Computed values

Within SCAN, Zn2La in Fd-3m (remark: doubtful: the average over energy may be far from the value at the Fermi level itself, and can even change the other way) is found to have an electronic DOS in a window of about ±0.2 eV centered on the Fermi energy of 0.402 states/eV per atom.
Within DFT (LDA), Co4CuNiAl2 in Cmmm is found to have an electronic DOS in a window of about ±0.2 eV centered on the Fermi energy of 1.330 states/eV per atom, a spin polarization around the Fermi energy of -67.72 % and a highest spin magnetic moment among all atomic sites of 1.096 Bohr magnetons.
FeCo2Pt in P4/mmm was studied in WC, where its electronic DOS in a window of about ±0.2 eV centered on the Fermi energy equals 1.034 states/eV per atom, its average Fermi velocity equals 3.188 10⁵ m/s, its spin polarization around the Fermi energy equals -41.99 % and its highest spin magnetic moment among all atomic sites equals 2.696 Bohr magnetons.
Ta2TiMoSi4 in Pmm2 (+0.5% uniaxial strain along [010]) was studied in DFT-PBEsol, where its electronic DOS in a window of about ±0.2 eV centered on the Fermi energy equals 0.434 states/eV per atom, its strain energy E_s equals 0.200 meV/atom and its σ_uniaxial (tensile > 0) equals 0.994 GPa.
YTiGe in P4/nmm was studied in GAM, where its electronic DOS in a window of about ±0.2 eV centered on the Fermi energy equals 1.133 states/eV per atom.
Within DFT-r2SCAN, CePtSi in P63/mmc (on the lattice of CeNiSi) is found to have an electronic DOS in a window of about ±0.2 eV centered on the Fermi energy of 0.905 states/eV per atom, a Hill shear modulus of 53.96 GPa, a Young's modulus (Voigt–Reuss–Hill average) of 147.8 GPa, a second-order elastic constant C11 of 320.7 GPa, a second-order elastic constant C12 of 213.9 GPa and a second-order elastic constant C13 of 141.7 GPa.
Within HSE12s+SOC, IrNiCu2 in C2/m (+1% biaxial strain in the (100) plane) is found to have an electronic DOS in a window of about ±0.2 eV centered on the Fermi energy of 0.352 states/eV per atom and an average Fermi velocity of 5.311 10⁵ m/s.
LiCuAg3Zn4 in Imm2 (+1.5% biaxial strain in the (010) plane) was studied in optB88-vdW, where its electronic DOS in a window of about ±0.2 eV centered on the Fermi energy equals 0.271 states/eV per atom.